When PdRb₂H₆ in Fm3̄m ((001) biaxial strain, ε∥ = +1%, ε⊥ = 0) is calculated with HSE06 (remark: doubtful), the direction-averaged hole mass mh (harmonic mean) is 4.254 mₑ.
We ran PET-OMat-S (machine-learned potential) on Al₃CoPtRu in P4mm (ε_biax = +1.5% in the (001) plane) and found that its E(ε) − E(0) is 5.969 meV/atom and its average in-plane stress (tensile positive) is 4.726 GPa.
We ran r²SCAN on Zr5Te4 in I4/m (-1.6% biaxial strain in the (001) plane) and found that its ε⊥ (normal to the (001) plane) is 1.220 %.
When URhGa5 in P4/mmm is calculated with HSE06, the mean density of states in a window of roughly ±0.2 eV centred on EF is 0.433 states/eV per atom.
We ran r²SCAN on BeHgSn2As4 in I-4 and found that its atomic volume is 25.2 A^3/atom.
We ran r²SCAN+D3(BJ) on Al₂MgGeO₆ in P3̄m1 (ε_biax = -0.8% in the (0001) plane) and found that its E(ε) − E(0) is 2.026 meV/atom and its average in-plane stress (tensile positive) is -3.631 GPa.
When L12 Co₃Ti (+2.4% strain along the [111] axis, no transverse cell relaxation) is calculated with SOGGA11, the net magnetization is 0.70 μB/atom.
When NbHf₃CN₃ in Amm2 is calculated with TM, the mean density of states in a window of roughly ±0.2 eV centred on EF is 0.299 states/eV per atom.
We ran PBEsol on In₅P₃Sb₂ in Imm2 and found that its atomic volume is 28.8 A^3/atom.
We ran HSE06 on SnLa₃Mg₂ in Cmmm and found that its calculated VBM–CBM gap is 0.00 eV.
We ran r²SCAN on βII-MnLi₂SiO₄ and found that its highest spin moment of any atom is 4.500 μB.
We ran r²SCAN on Zn₂MgSe₂Te in P3m1 and found that its atomic volume is 25.9 A^3/atom.
We ran LDA on V₂TaGe₂ in P4/mbm and found that its atomic volume is 14.2 A^3/atom.
When CoPdRhZr in Pmmm is calculated with HSE06 (remark: doubtful: it includes the strain energy of another functional's geometry), the formation energy from the elements is -0.81 eV/atom.
When Bi₂SnPb in I4̄2d is calculated with HSE06 (remark: doubtful: it includes the strain energy of another functional's geometry), the formation energy from the elements is 0.23 eV/atom.
When RuPd2Au6 in Immm is calculated with GAM (remark: doubtful), the net magnetization is 0.30 μB/atom.